Calculated properties

r²SCAN run on AcPdGa (space group P-6m2) finished: reflectance trough wavelength = 420 nm, R_min at the reflectivity dip = 26 %
r²SCAN run on Mg₂NiPdGe₂ (space group Ibam) finished: reflectance trough wavelength = 450 nm, R_min at the reflectivity dip = 35 %